platinum digermanide (110) contact to boron arsenide (110)
functional: r²SCAN+rVV10 with HSE06 band edges
remark: this method failed a lab check: a barrier's change between two metals on one substrate
Φ<sub>Bn</sub>: 1.47 eV
Φ<sub>Bp</sub>: 0.284 eV

gallium(II) sulfide/tin monosulfide heterobilayer
functional: r²SCAN+rVV10 with HSE06 band edges
conduction band discontinuity ΔE<sub>c</sub> (positive if higher in GaS): -0.565 eV

gold(111) contact to trigonal silicon nitride (10-10)
functional: r²SCAN+rVV10 with HSE06 band edges
remark: this method failed a lab check: a barrier's change between two metals on one substrate
Φ<sub>Bn</sub>: 4.81 eV
Φ<sub>Bp</sub>: 1.33 eV
expt.: Au on Si3N4 (amorphous): Schottky barrier for holes 1.9 eV (film)

MgPdF<sub>6</sub>(01-12)/tin dioxide (100) junction
functional: r²SCAN+rVV10
W<sub>sep</sub>: 0.635 J m⁻²
shortest interatomic distance across the interface: 2.09 Å
interface dipole potential: 0.159 eV

P63/mmc Be(0001) on Pnma TiSi(001), fit 2
functional: r²SCAN+rVV10
W<sub>sep</sub>: 2.52 J m⁻²
shortest interatomic distance across the interface: 2.18 Å
V<sub>CPD</sub>: 1.46 eV

cubic lead titanate (100)/Ba<sub>2</sub>ZnO<sub>3</sub>(001) interface
functional: r²SCAN+rVV10 with HSE06 band edges
valence band discontinuity ΔE<sub>v</sub> (positive if higher in PbTiO<sub>3</sub>): -0.125 eV
conduction band discontinuity ΔE<sub>c</sub> (positive if higher in PbTiO<sub>3</sub>): -1.89 eV

Hf2BN [Cmcm]
functional: r²SCAN
crystallographic density D<sub>x</sub>: 12.91 g/cc
signed distance to the hull of all other phases (positive above): 63 meV atom⁻¹
atomisation energy per atom: 7.27 eV per atom
density of states at the Fermi level: 0.24 per eV per atom

antimony telluride (0001)/hexagonal cadmium selenide (10-10) junction, lattice match 3
functional: r²SCAN+rVV10
W<sub>sep</sub>: 0.351 J m⁻²
shortest interatomic distance across the interface: 3.16 Å
interface dipole potential: -0.696 eV

aluminum oxychloride/cadmium iodide heterobilayer
functional: r²SCAN+rVV10 with HSE06 band edges
remark: this method failed a lab check: barrier for holes
valence band discontinuity ΔE<sub>v</sub> (positive if higher in CdI<sub>2</sub>): 2.26 eV

bismuth trifluoride (100)/cubic germanium telluride (111) interface
functional: r²SCAN+rVV10 with HSE06 band edges
valence band discontinuity ΔE<sub>v</sub> (positive if higher in BiF<sub>3</sub>): -4.53 eV

lithium fluoride (100)/barium magnesium tungstate (100) interface
functional: r²SCAN+rVV10 with HSE06 band edges
valence band discontinuity ΔE<sub>v</sub> (positive if higher in LiF): -2.45 eV
conduction band discontinuity ΔE<sub>c</sub> (positive if higher in LiF): 5.11 eV

thallium fluoride (001)/MgMoN<sub>2</sub>(10-10) interface
functional: r²SCAN+rVV10 with HSE06 band edges
valence band discontinuity ΔE<sub>v</sub> (positive if higher in TlF): -3.19 eV
conduction band discontinuity ΔE<sub>c</sub> (positive if higher in TlF): -0.972 eV

gallium arsenide (100)/potassium tantalate (100) interface, lattice match 2
functional: r²SCAN+rVV10 with HSE06 band edges
valence band discontinuity ΔE<sub>v</sub> (positive if higher in GaAs): 3.67 eV
conduction band discontinuity ΔE<sub>c</sub> (positive if higher in GaAs): 1.55 eV

rhodium(111)/SnO2-ended barium stannate (001) (cubic perovskite type)
functional: r²SCAN+rVV10
remark: this method failed a lab check: a work of adhesion's change between two substrates
W<sub>sep</sub>: 1.95 J m⁻²
W<sub>adh</sub> (upper limit 2 × metal surface energy): 1.95 J m⁻²
contact angle: 106 deg

hafnium ditelluride (0001) contact to InGaAs<sub>2</sub>(112) [zincblende (110)]
functional: r²SCAN+rVV10 with HSE06 band edges
remark: this method failed a lab check: a barrier's change between two metals on one substrate
Φ<sub>Bn</sub>: 0.315 eV
Φ<sub>Bp</sub>: 0.244 eV

zirconium monosilicide (111) contact to BaCu<sub>2</sub>O<sub>2</sub>(112)
functional: r²SCAN+rVV10 with HSE06 band edges
remark: this method failed a lab check: a barrier's change between two metals on one substrate
Φ<sub>Bn</sub>: 0.500 eV
Φ<sub>Bp</sub>: 2.08 eV